First-principles data

compound & symmetry & method & distance to the next valence band of its spin [eV] \\
\hline
Ca$_2$PbCoCl$_8$ & P2/m & r2SCAN+U+rVV10 & 0.16 \\
CuMnF$_6$ & R$\bar{3}$ & r2SCAN+U & 0.00 \\
Li$_4$MnVW$_2$O$_{12}$ & P1 & r2SCAN+U & 0.66 \\
Ba$_2$CuSi$_2$O$_7$ & C2/c & r2SCAN & 0.00 \\